DFT results

According to rev-vdW-DF2, the elementary step cyclo[CH2CH2CH2CH2CHCH]* → cyclo[CH2CH2CH2CHCHCH]* + H* on the Ir(111) surface has a C-H distance in the transition state (breaking bond) of 1.46 Å, a magnitude of the transition state's imaginary frequency (rigid slab) of 702 cm-1, a net Bader charge on the adsorbate in the transition state of 0.10 e and a zero-point correction to the forward barrier of -0.09 eV.